DFT results

At the PBEsol level, Al3GaSi2O10 (space group #34) shows a bulk modulus of 145 GPa.
According to MACE-MPA-0 (machine-learned potential), zirconium gallium silicide (Zr4GaSi) (space group #97) has a bulk modulus of 108 GPa.
At the r2SCAN level, Zn2Cd3HgO6 (space group P1) shows a bulk modulus of 117 GPa.
According to PBEsol, calcium magnesium sulfide (CaMg2S3) (space group #71) has a bulk modulus of 71 GPa.
According to PET-OMat-S (machine-learned potential), magnesium zinc sulfide (Mg3Zn4S7) (space group #160) has a bulk modulus of 62 GPa.
According to PBEsol, the Pd-Zn compound PdZn7 (space group #225) has a bulk modulus of 115 GPa.
At the PET-OMAD-S (machine-learned potential) level, ScZrSnN (space group P-3m1) shows a bulk modulus of 122 GPa.
At the GFN1-xTB (tight binding) level, Mo3S5Te (space group P3m1) (remark: doubtful: it relaxed to a cell whose proportions differ from the given one's by over 8%) shows a bulk modulus of 52 GPa.
As measured, CaO (Fm-3m) has a bulk modulus of 112 GPa (300 K, adiabatic). At the PBEsol level, rock-salt CaO (space group Fm-3m) shows a bulk modulus of 116 GPa.
At the PBEsol level, Cu3Co (space group Pmmm) shows a bulk modulus of 182 GPa.
According to HSE06, SrCaGe (space group F-43m) has a bulk modulus of 34 GPa.
According to PBEsol, barium magnesium silver germanide (BaMgAgGe2) (space group #119) has a bulk modulus of 57 GPa.
According to LDA, strontium palladium oxide (Sr2PdO4) (space group #65) has a bulk modulus of 105 GPa.
According to PET-OMat-S (machine-learned potential), the In-Ag-Sn compound InAg4Sn (space group #12) has a bulk modulus of 69 GPa.
According to MACE-MPA-0+D3(BJ) (machine-learned potential), Ga4S4TeSe (space group #44) has a bulk modulus of 30 GPa.
At the HSE06 level, the Zr-Hf-Ru compound Zr4HfRu (space group #123) shows a bulk modulus of 115 GPa.
At the PBEsol level, zirconium molybdenum niobium nitride (ZrMo2NbN4) (space group #123) shows a bulk modulus of 323 GPa.
At the PBEsol level, lithium mercury nitride (Li4HgN2) (space group #166) shows a bulk modulus of 67 GPa.
At the PBEsol level, Ba2ZnCd3Al2Si2 (space group #5) shows a bulk modulus of 57 GPa.
At the PET-MAD-S 1.6+D3(BJ) (machine-learned potential) level, cesium strontium hydride (Cs2SrH4) (space group #139) shows a bulk modulus of 15 GPa.
According to PET-MAD-S 1.6 (machine-learned potential), Pd3Au3Cu3In2Sn (space group P-1) has a bulk modulus of 120 GPa.
At the HSE06 level, the Hf-Mo-Au compound Hf2MoAu (space group #225) shows a bulk modulus of 167 GPa.
At the PBEsol level, the Ta-Zr-Mo compound TaZr2Mo5 (space group #139) shows a bulk modulus of 202 GPa.
According to PET-OMat-S (machine-learned potential), yttrium gallium selenide (Y2Ga2Se) (space group #166) has a bulk modulus of 67 GPa.